DFT results

We ran DFT (r2SCAN) on a Ga atom (bonded to 4 O; 3.35 Å from the defect) at an O vacancy holding two H (charge +2; as one H on metal and a hydroxyl; the missing O was bonded to 2 In and 2 Zn; nearest metals Zn at 1.9 Å, Zn at 2.0 Å, In at 2.3 Å, In at 2.7 Å and Ga at 3.5 Å) in InGaZnO4 in a low-density amorphous state at 5.24 g/cm³ (remark: such values missed their lab check; a learned potential made the glass) and found that its quadrupole coupling C_Q of ⁷¹Ga is 12.2 MHz and its field-gradient asymmetry η is 0.51.